2H-molybdenum(IV) sulfide in No. 194, vacancy–H defect pair (V<sub>Mo</sub>–H<sub>i</sub>), 2H polytype, lattice fixed to experiment, defect charge -3, point group Cs / GGA-PBEsol (remark: the structure may be metastable in r2SCAN) / bond length r(H–S) in the defect centre: 1.377 Å